DFT results

compound, case, functional, remark, E_seg at the most stable site vs. the same site type in bulk RuAl (negative if bound) [eV]
Al substituting for Ru at the Σ3 (111)[1-10] symmetric tilt grain boundary in CsCl-type RuAl, 1.62 solute atoms/nm², DFT-PBEsol, not checked against measurements, -0.64